an O vacancy near the interface of orthorhombic Hf0.5Zr0.5O2(100) on amorphous SiO2 (5.9 Å into the orthorhombic Hf0.5Zr0.5O2 from interface 1, at a site bonded to 1 Hf + 2 Zr) was studied in r²SCAN (remark: one site in one model; the same calculation in HSE06 missed its lab check), where its transition level above valence band of orthorhombic Hf0.5Zr0.5O2 (+2/+1) equals 2.82 eV, its transition level above valence band of orthorhombic Hf0.5Zr0.5O2 (+1/0) equals 3.33 eV, its transition level above valence band of orthorhombic Hf0.5Zr0.5O2 (0/-1) equals 4.21 eV and its transition level above valence band of orthorhombic Hf0.5Zr0.5O2 (-1/-2) equals 4.33 eV.